DFT results

low-cristobalite SiO₂(101) (single-silanol coverage: 4.9 nm⁻²), band of the O-H stretch of hydrogen-bonded OH bonded to Ge (the higher in wavenumber of 2 such; one mode per cell) at the reacting site before the step Ge-O-H* + HfCl4 → Ge-O-HfCl3* + HCl (earlier: GeCl4 binds at O-H and loses Cl as HCl, then H2O replaces the grafted group's Cl with OH, releasing HCl (three times)), 1.6 nm² cell / r²SCAN+rVV10 (remark: not checked against measurements) / per-cell infrared absorption intensity for light polarized normal to the surface: 99 km/mol